Within HSE06, RbBeF3 (Cmc21, orthorhombic) is found to have a calculated band-gap energy of 9.0 eV.
ordered K0.5Na0.5AsH2 (C2, monoclinic) was studied in r2SCAN+rVV10, where its calculated band-gap energy equals 2.5 eV.